AlTiHf (P6_3/mmc, No. 194), (11-24) facet / GGA-PBEsol / surface formation energy: 2.1 J/m2
In5RhLa (P4/mmm, No. 123), (101) facet / r2SCAN meta-GGA / surface formation energy: 1.0 J/m2
CuTi2Si4 (Cmcm, No. 63), (131) facet / r2SCAN meta-GGA / surface formation energy: 1.8 J/m2
Ag2CdSiS4 (Pmn21), (010) surface / r2SCAN meta-GGA / surface formation energy: 0.2 J/m2